Crystal & Case & Functional & Remark & Change in apparent activation energy relative to the clean surface, both measured from the gas phase [eV] \\
\hline
reaction Ru(cymene)(chd)* → Ru(cyclo[CH2CHCHCHCHCH])(cymene)* + H* on Ru(0001) precovered with 7.5 O per nm² & 1.59 nm² cell, chd: 1,3-cyclohexadiene, cymene: p-cymene & r2SCAN+rVV10//rev-vdW-DF2 & the same calculation in rev-vdW-DF2 missed its lab check on clean surfaces' barriers; it binds differently on the clean surface & 0.44 \\